Simulation summary

hydroxylated monoclinic HfO2 (-111) facet with 2.3 terminal OH and 2.3 μ-OH groups per nm², surface Hf atom (bonded to 6 O, and to Cl of the adsorbate; 2.0 Å below the adsorbate-free surface's top heavy atom; one of 3 alike) beside the adsorbed product of the step O-H* + MoOCl4 → O-MoOCl3* + HCl, at a coverage of 0.76/nm² | r2SCAN on r2SCAN+rVV10 geometries (remark: the product may have lower forms) | Hf Bader charge (ground state) 2.62 e | QTAIM charge of Hf in the presence of the core hole, including the hole's charge 2.75 e | spread of initial-state Hf 4f7/2 binding-energy shifts over like sites (maximum minus minimum) 0.08 eV
a-SiO2 with OH coverage of 4.1 nm⁻², Hf atom (in C2H6HfO2; bonded to 2 O, and to 3 O of the surface) of the adsorbed product of the step O-H* + O-Hf(OMe)3* → (O)2Hf(OMe)2* + MeOH (earlier: Hf(OMe)4 monomer binds at O-H and loses OMe as MeOH), at a coverage of 0.69/nm² | r2SCAN on r2SCAN+rVV10 geometries (remark: one small patch, and a learned potential made the glass; the surface is metastable, as it has a lower form; the product may have lower forms) | Hf Bader charge (ground state) 2.62 e | QTAIM charge of Hf in the presence of the core hole, including the hole's charge 2.78 e | change in adsorbate Bader electron population from the ground state to the core-hole state (overestimates electron transfer) 0.43
AlN(0001) with its top Al layer fully capped by NH2 and NH3 in a 3:1 ratio, Hf atom (bonded to 4 Cl, and to 3 N of the surface) of intact adsorbed HfCl4, at a coverage of 1.00/nm² | r2SCAN on r2SCAN+rVV10 geometries (remark: the slab has an unscreened polarization field) | Hf Bader charge (ground state) 2.45 e | QTAIM charge of Hf in the presence of the core hole, including the hole's charge 2.44 e | change in adsorbate Bader electron population from the ground state to the core-hole state (overestimates electron transfer) 0.39
(2×1)-reconstructed Si(100) surface with each dimer atom capped by one H, Hf atom (in C3H9HfO3; bonded to 3 O, and to Si of the surface) of the adsorbed product of the step Si-H* + Hf(OMe)4 → Si-Hf(OMe)3* + MeOH, at a coverage of 0.85/nm² | r2SCAN on r2SCAN+rVV10 geometries (remark: the product may have lower forms) | Hf Bader charge (ground state) 2.33 e
TiO2(001) (anatase, hydroxylated, terminal OH at 4.7 nm⁻²), Hf atom (in C11H24HfN3; bonded to 3 N and 5 C, and to O of the surface) of reacted HfCp(NMe2)3 (turned into C11H24HfN3 (with H from the slab, on O)), at a coverage of 0.78/nm² | r2SCAN on r2SCAN+rVV10 geometries (remark: the real surface's full reconstruction is left out; other products may be lower) | Hf Bader charge (ground state) 2.33 e | QTAIM charge of Hf in the presence of the core hole, including the hole's charge 2.29 e | change in adsorbate Bader electron population from the ground state to the core-hole state (overestimates electron transfer) 0.14
adsorbate-free Cu (111) facet, Hf atom (in Cl3Hf; bonded to 3 Cl, and to Cu of the surface) of the adsorbed product of the step HfCl4 → HfCl3* + Cl*, at a coverage of 1.14/nm² | r2SCAN on r2SCAN+rVV10 geometries (remark: the product may have lower forms) | Hf Bader charge (ground state) 2.09 e | QTAIM charge of Hf in the presence of the core hole, including the hole's charge 1.74 e | change in adsorbate Bader electron population from the ground state to the core-hole state (overestimates electron transfer) 1.13
pristine p(2×2)-reconstructed Ge(100) with buckled dimers, Hf atom (in C6H18HfN3; bonded to 3 N, and to 2 Ge of the surface) of the adsorbed product of the step Hf(NMe2)4 → Hf(NMe2)3* + NMe2*, at a coverage of 0.78/nm² | r2SCAN on r2SCAN+rVV10 geometries (remark: the product may have lower forms) | Hf Bader charge (ground state) 2.13 e
InGaZnO4 (space group P2/m, no. 10), Hf atom occupying an In lattice site neighboring an Al atom occupying a Ga lattice site, Ga and Zn ordered in rows, charge +1, on the In site with 6 O at 2.17 to 2.23 Å, atom: Hf with 7 O at 2.07 to 2.34 Å, part of the defect | r2SCAN meta-GGA | net Bader charge on Hf in the ground state 2.66 e